Computed values

Ca$_2$Si(100) (Pnma) on a MgO(100) (Fm$\bar{3}$m) substrate | r2SCAN+rVV10 | work of separation 0.512 J/m² | shortest distance across 2.37 Å | interface dipole 0.526 eV
P-3m1 Mg3Sb2(0001) on Fd-3m Ge(111) | r2SCAN+rVV10 | work of separation 1.22 J/m² | shortest distance across 2.66 Å | interface dipole -0.999 eV
HgCdTe$_2$(100) (P$\bar{4}$m2) [zincblende (110)] on an AlInP$_2$(112) (P$\bar{4}$m2) [zincblende (110)] substrate | r2SCAN+rVV10 | work of separation 0.596 J/m² | shortest distance across 2.48 Å | interface dipole -0.0594 eV
I4/mcm W2B(001) on Fm-3m Cu(100), fit 3 | r2SCAN+rVV10 | work of separation 4.22 J/m² | shortest distance across 2.56 Å | contact potential 0.773 eV
SrBi$_2$Ta$_2$O$_9$(100) (Cmc2$_1$) on an AlGaAs$_2$(001) (P$\bar{4}$m2) [zincblende (100)] substrate | r2SCAN+rVV10 | work of separation 1.25 J/m² | shortest distance across 1.93 Å | interface dipole 0.617 eV
Sb$_2$Te$_2$Se(0001) (R$\bar{3}$m) on a Bi$_2$Se$_3$(0001) (R$\bar{3}$m) substrate | r2SCAN+rVV10 | work of separation 0.317 J/m² | shortest distance across 3.77 Å | interface dipole -0.217 eV
Ru(0001)–Na$_2$O(110) interface | r2SCAN+rVV10 (remark: this method failed a lab check: a work of adhesion's change between two substrates) | work of separation 1.23 J/m² | work of adhesion (at most twice the metal's surface energy) 1.23 J/m² | contact angle 128 degrees
YSi$_2$(10$\bar{1}$0) (P6/mmm) on a MoSe$_2$(0001) (P6$_3$/mmc) substrate | r2SCAN+rVV10 (remark: this method failed a lab check: work of separation) | work of separation 0.346 J/m²
Mg(0001) (P6$_3$/mmc) on a Bi(0001) (R$\bar{3}$m) substrate | r2SCAN+rVV10 | work of separation 0.603 J/m² | shortest distance across 2.95 Å | contact potential -0.247 eV
Li(110) (Im$\bar{3}$m) on a NbAs(101) (I4$_1$md) substrate, lattice match 3 | r2SCAN+rVV10 | work of separation 2.47 J/m² | shortest distance across 2.39 Å | contact potential -2.16 eV
BiVO$_4$(010) (C2/c) on a BaTiF$_6$(10$\bar{1}$0) (R$\bar{3}$m) substrate | r2SCAN+rVV10 | work of separation 0.493 J/m² | shortest distance across 2.54 Å | interface dipole 0.274 eV
MoC(11$\bar{2}$0) (P$\bar{6}$m2) on a WC(11$\bar{2}$0) (P$\bar{6}$m2) substrate, lattice match 3 | r2SCAN+rVV10 | work of separation 8.36 J/m² | shortest distance across 2.19 Å | contact potential -0.489 eV
FeSe$_2$(010) (Pnnm) on a CaPtF$_6$(11$\bar{2}$0) (R$\bar{3}$) substrate | r2SCAN+rVV10 | work of separation 0.860 J/m² | shortest distance across 1.95 Å | interface dipole -1.83 eV
RhTe(10$\bar{1}$0) (P6$_3$/mmc) on a Cu$_3$Al(100) (Pmmn) substrate | r2SCAN+rVV10 | work of separation 1.53 J/m² | shortest distance across 2.43 Å | contact potential -0.115 eV
ThP(100) (Fm$\bar{3}$m) on a TiC(100) (Fm$\bar{3}$m) substrate | r2SCAN+rVV10 | work of separation 1.53 J/m² | shortest distance across 2.66 Å | contact potential -1.70 eV
Ag(001) on Li2O(111) (antifluorite structure) | r2SCAN+rVV10 (remark: this method failed a lab check: a work of adhesion's change between two substrates) | work of separation 0.660 J/m² | work of adhesion (at most twice the metal's surface energy) 0.665 J/m² | contact angle 119 degrees